DFT results

[DFT (PBEsol)] α-cristobalite SiO2(101) with 4.9 single silanols per nm², band of the Si-O stretch of O bonded to Ge and Si (mixed with the Ge-O stretch of O bonded to Ge and Si; one mode per cell) at the reacting site after the step Ge-O-H* + HfCl4 → Ge-O-HfCl3* + HCl (earlier: GeCl4 binds at O-H and loses Cl as HCl, then H2O replaces the grafted group's Cl with OH, releasing HCl (three times)), 1.6 nm² cell (remark: not checked against measurements; the product may have lower forms; rough, from few k-points): I_IR per cell (in-plane, x + y) = 82 km/mol